Computed values

Within r²SCAN, the (02-21) surface of Zr2Zn3Al [R-3m] is found to have a WF of 3.96 eV.

The (20$\bar{2}$1) surface of Ba1 Ga2 Pd3 [P6/mmm] was studied in r²SCAN, where its WF equals 3.33 eV.

The (40$\bar{1}$) surface of As2 S1 Se6 [C2/m] was studied in r2SCAN+D4, where its WF equals 4.77 eV.

The (10$\bar{1}$4) surface of N2 Y1 Zr1 [R$\bar{3}$m] was studied in r²SCAN, where its WF equals 1.72 eV.

The (103) surface of Co2 Ge2 Nd1 [I4/mmm] was studied in r²SCAN, where its WF equals 4.11 eV.

Within r²SCAN, the (100) surface of C3 Sc4 [I$\bar{4}$3d] is found to have a WF of 2.52 eV.

The (101) surface of Gd1 Ru4 Sb2 Sn4 [I$\bar{4}$2m] was studied in r²SCAN, where its WF equals 4.07 eV.

The (201) surface of S2 Sc4 Te3 [C2/m] was studied in r²SCAN, where its WF equals 3.84 eV.

Within r2SCAN+rVV10, the (331) surface of N2 Zr5 [C2/c] is found to have a WF of 3.20 eV.

Within r²SCAN, the (001) surface of Mg3Ga2Ge3 [Pnma] (another cut) is found to have a WF of 3.79 eV.

Within r²SCAN, the (0001) surface of Cd6 In1 Li12 [R$\bar{3}$] is found to have a WF of 3.63 eV.

Within r2SCAN+rVV10, the (001) surface of N4 O1 Ti4 [I4/m] is found to have a WF of 3.53 eV.